We ran r2SCAN on the (100) face of tetragonal B4Ca in No. 127 and found that its surface energy is 2.14 J/m².
When the (110) face of monoclinic In2O7Ti2 in No. 12 is calculated with r2SCAN, the surface energy is 1.09 J/m².
When the (21-31) face of rhombohedral Cl3GeLi in No. 161 is calculated with r2SCAN+rVV10, the surface energy is 0.24 J/m².
When the (012) face of orthorhombic NiPt2Ta in No. 59 (spin-unpolarized) is calculated with r2SCAN, the surface energy is 2.46 J/m².
We ran r2SCAN on the (0001) face of rhombohedral Al2B2BaO7 in No. 155 (remark: may be polar) and found that its surface energy is 2.22 J/m².
When the (100) face of monoclinic Bi4Na2O7 in No. 15 is calculated with r2SCAN, the surface energy is 0.27 J/m².
When the (101) face of MoSi2-type Ti2Zn is calculated with r2SCAN, the surface energy is 2.10 J/m².
When the (103) surface of SrMg5Sn2 in Immm is calculated with r2SCAN, the surface energy is 0.61 J/m².
We ran r2SCAN on the (11-1) face of monoclinic Fe4Ge6Mn in No. 5 and found that its surface energy is 1.18 J/m².
When the (102) face of tetragonal Ga2Ni in No. 139 (spin-unpolarized) is calculated with r2SCAN+rVV10, the surface energy is 1.63 J/m².
We ran r2SCAN on the (011) face of orthorhombic Cs2Se in No. 62 and found that its surface energy is 0.19 J/m².
We ran r2SCAN on the (201) face of tetragonal As2CoLa in No. 129 and found that its surface energy is 1.01 J/m².
When the (10-17) face of rhombohedral C2MgO6Sr in No. 148 is calculated with r2SCAN, the surface energy is 0.64 J/m².
We ran r2SCAN+U on the (0001) face of trigonal AsNiO3 in No. 162 and found that its surface energy is 0.71 J/m².
When the (114) face of tetragonal Cu2PTi in No. 141 is calculated with r2SCAN, the surface energy is 1.45 J/m².
When the (2-1-12) face of trigonal CaO6SiTe in No. 149 is calculated with r2SCAN, the surface energy is 1.19 J/m².
We ran r2SCAN on the (100) surface of Ag3Sb in Pmmn and found that its surface energy is 0.55 J/m².
When the (01-11) surface of Li2BaTe2 in P-3m1 is calculated with r2SCAN, the surface energy is 0.25 J/m².
We ran r2SCAN on the (001) face of tetragonal Ge2Mn2Y in No. 139 and found that its surface energy is 1.22 J/m².
We ran r2SCAN+rVV10 on the (101) face of tetragonal BeCdP4Sn2 in No. 82 (remark: may be polar) and found that its surface energy is 1.04 J/m².
We ran r2SCAN+rVV10 on the (310) face of tetragonal MnSnTe4Tl2 in No. 121 and found that its surface energy is 0.39 J/m².
We ran r2SCAN on the (100) face of maldonite (Au2Bi) (remark: perhaps lowered by a distortion) and found that its surface energy is 0.73 J/m².
When the (0001) surface of KLiBeF4 in P63 is calculated with r2SCAN (remark: may be polar), the surface energy is 0.52 J/m².
When the (111) face of triclinic Na4O4V in No. 2 is calculated with r2SCAN (remark: may be polar), the surface energy is 0.50 J/m².
When the (010) face of monoclinic LiO4RbZn3 in No. 8 is calculated with r2SCAN, the surface energy is 0.94 J/m².
We ran r2SCAN on the (103) face of tetragonal F2In2O5Sr3 in No. 139 (remark: perhaps lowered by a distortion) and found that its surface energy is 0.82 J/m².
When the (101) surface of ScPd2Si2 in I4/mmm is calculated with r2SCAN, the surface energy is 1.58 J/m².
We ran r2SCAN on the (211) face of cubic Cd3O5Si in No. 215 (remark: perhaps lowered by a distortion) and found that its surface energy is 0.77 J/m².
When the (1-10) face of triclinic ordered AuI1.5Cl0.5 in No. 2 is calculated with r2SCAN+rVV10 (remark: perhaps lowered by a distortion), the surface energy is 0.23 J/m².
We ran r2SCAN on the (211) surface of fluorite-type PtAl2 in Fm-3m and found that its surface energy is 1.63 J/m².
We ran r2SCAN on the (101) face of monoclinic ordered AgBTe0.5Se1.5 in No. 5 and found that its surface energy is 0.27 J/m².
When the (332) surface of Hf2Ga in I4/mcm is calculated with r2SCAN, the surface energy is 2.04 J/m².